DFT results

At the ωB97X-D3(BJ) level, an intermediate of the gas-phase silylation Rh(hfac)(CO)2 + SiHCl3 → Rh(SiCl3)(CO)2 + Hhfac (singlet, whose only reacting bonds are the old Rh-O and the new Rh-Si; Hhfac: hexafluoroacetylacetone (enol), hfac: hexafluoroacetylacetonate) shows a H–O distance (bond formed in the reaction) of 2.56 Å and a hydrogen-oxygen bond order from Mayer analysis for the bond that the reaction forms of 0.00.

According to ωB97X-D3(BJ), the entrance-channel complex of the gas-phase Si(OCH3)2(OH)2 + H2O → Si(OCH3)(OH)3 + CH3OH protolysis (multiplicity: singlet) has a H–O distance (bond formed in the reaction) of 1.96 Å and a hydrogen-oxygen bond order from Mayer analysis for the bond that the reaction forms of 0.04.

According to ωB97X-V, the transition state of the gas-phase protolysis Ni(acac)2 + HI → Ni(acac)I + Hacac (triplet path; Hacac: acetylacetone (enol), acac: acetylacetonate) has a length of the forming H–O bond of 1.22 Å and a Mayer bond order (MBO) of the H–O bond being formed of 0.39.

According to ωB97X-D3(BJ), the transition state of the gas-phase protolysis Ir(hfac)(CO)2 + HCl → IrCl(CO)2 + Hhfac (singlet path; Hhfac: hexafluoroacetylacetone (enol), hfac: hexafluoroacetylacetonate) has a length of the forming H–O bond of 1.83 Å and a Mayer bond order (MBO) of the H–O bond being formed of 0.05.

At the ωB97X-D3(BJ) level, the product complex of the gas-phase protolysis Si(NH2)3(OCH3) + NH3 → Si(NH2)4 + CH3OH (singlet) shows a H–O distance (bond formed in the reaction) of 0.98 Å and a hydrogen-oxygen bond order from Mayer analysis for the bond that the reaction forms of 0.94.